Calculated properties

We ran r²SCAN+rVV10 on the (001) surface of Li3IrPd4Cd4In4 in P4/mmm and found that its surface energy is 1.14 J/m².

When KNa2Li6Sb3(010) surface in Immm is calculated with r2SCAN meta-GGA, the surface energy is 0.40 J/m².